compound	symmetry	case	theory	remark	result	experiment
ordered Sn0.4Ge0.3Si0.3	#44	-	MS2	-	volume 26.4 Å³ per atom	-
ordered Ta0.5Nb0.5S2	#7	-	vdW-DF-cx	doubtful: the cells may differ in a second way, such as a distortion that only some of them made, so their differences needn't come from the stated change	density of states within about 0.4 eV of the Fermi level 0.676 states/eV per atom	-
NbPt5Zn2	I4/mmm	-	RPA@r²SCAN	-	formation energy -0.65 eV per atom	-
Ag2BaGe3	#191	cell parameters taken from BaAg2Sn3	DFT-HSE06	doubtful: the k-mesh, or the interpolation on it, may be too coarse	density of states within about 0.2 eV of the Fermi level 0.348 states/eV per atom	-
W8Zn	I4/mmm	-	PET-OMat-S (machine-learned potential)	-	shear modulus (Hill average) 93.63 GPa; Young's modulus (Hill average) 250.4 GPa; elastic constant C11 340.4 GPa; elastic constant C12 217.1 GPa; elastic constant C13 194.9 GPa; elastic constant C33 414.0 GPa	-
SrHfPb2O6	P4mm	-	DFT-r2SCAN	-	electron effective mass 0.25 electron masses	-
MoIr3	P63/mmc	+1.5% uniaxial strain along [1-100]	r²SCAN-L	-	density of states within about 0.2 eV of the Fermi level 0.655 states/eV per atom; energy relative to the unstrained cell 4.600 meV/atom; uniaxial stress, positive in tension 7.011 GPa	-
ordered SrCd0.5Zn0.5OTe	#156	-	SCAN+rVV10	-	electron effective mass 0.22 electron masses	-
NbTi6Mo	P4/mmm	on the lattice of NbW6Mo	mBEEF	-	density of states within about 0.2 eV of the Fermi level 1.875 states/eV per atom	-
TiBi2CaO6	#146	under 4 GPa	DFT-HSE06	-	electron effective mass 0.89 electron masses	-
YSeH	#187	-	SCAN	-	volume 16.6 Å³ per atom	-
SnPdCa	#14	-	MACE-MPA-0 (machine-learned potential)	without LO-TO splitting	highest zone-center phonon 187 cm⁻¹	-
Pt5Rh	#65	-	DFT-PBEsol	-	formation energy -0.01 eV per atom	-
Ge3Bi2Se6	#160	under 2 GPa	r²SCAN+rVV10	-	lattice constant a 3.920 Å; lattice constant c 60.27 Å; density 6.891 g/cm³; mean distance to the nearest neighbour 2.727 Å; shortest distance from Se to its first shell of neighbours 2.593 Å; longest distance from Se to its first shell of neighbours 3.069 Å	-
Au5Ir	#12	-	PET-OMat-S (machine-learned potential)	-	formation energy 0.17 eV per atom	-
Cu4TaHf3	#123	-	DFT-PBEsol	-	volume 15.8 Å³ per atom	-
AlScPAs	#8	-	DFT-PBEsol	-	formation energy -0.72 eV per atom	-
GaB2NP2	#156	-	DFT-HSE06	-	volume 11.7 Å³ per atom	-
yttrium zirconate pyrochlore	-	uniaxial [001] strain of +2.4%	DFT-PBEsol	-	volume 13.1 Å³ per atom	-
MgAg2SiO4	#82	-	DFT-PBEsol	-	onset of strong absorption (10 per μm) 3.938 eV; reflectance at 589 nm 12.73 %; refractive index at 589 nm 2.093; extinction coefficient at 589 nm 0.163; refractive index at 193 nm 2.189; extinction coefficient at 193 nm 0.895	-
Ca3SiO	#74	(010) biaxial strain, ε_∥ = -4.5%, ε_⊥ = 0	GAM	-	energy relative to the unstrained cell 45.43 meV/atom; mean in-plane stress, positive in tension -8.309 GPa	-
AgSn2Se3	Immm	-2% biaxial strain in the (001) plane	DFT-r2SCAN	-	calculated band gap 0.00 eV	-
Si3Ge4	#12	under 2 GPa	GFN1-xTB (tight binding)	-	volume 22.8 Å³ per atom	-
Ca6W2N6O	R-3	at 9 GPa	mTASK	-	onset of strong absorption (10 per μm) 2.881 eV; reflectance at 589 nm 18.29 %; refractive index at 589 nm 2.494; extinction coefficient at 589 nm 0.000; refractive index at 193 nm 2.267; extinction coefficient at 193 nm 1.143	-
ScMnSb2	#164	-	DFT-HSE06	-	calculated band gap 0.00 eV	-
BiMgKI6	#149	-	DFT-HSE06	-	lattice constant a 7.744 Å; lattice constant c 7.847 Å; density 4.213 g/cm³; mean distance to the nearest neighbour 3.021 Å; shortest distance from Mg to its first shell of neighbours 2.931 Å; longest distance from Mg to its first shell of neighbours 2.931 Å	-
Li3N (trilithium nitride)	#191	-	DFT-PBEsol	-	onset of strong absorption (10 per μm) 1.889 eV; reflectance at 589 nm 28.07 %; refractive index at 589 nm 3.038; extinction coefficient at 589 nm 0.767; refractive index at 193 nm 1.357; extinction coefficient at 193 nm 0.798	refractive index 2.12 (at 589 nm, only one index listed)
PtCoLa2C	#123	-	DFT-HSE06	-	bulk modulus 110 GPa	-
NiCu2Ba2O2Se2	#139	-	DFT-PBEsol	without LO-TO splitting	highest zone-center phonon 434 cm⁻¹	-
C4H7BrINTe2	#9	under 3 GPa	r²SCAN+D4	-	electron effective mass 1.67 electron masses	-
Fe2NbSr3S9	#164	-	mBEEF	-	density of states within about 0.4 eV of the Fermi level 0.436 states/eV per atom; spin polarisation near the Fermi level -32.67 %; largest spin moment on one atom 3.382 μB	-
ScGaIn4As6	#25	-	PET-OMAD-S (machine-learned potential)	without LO-TO splitting	highest zone-center phonon 274 cm⁻¹	-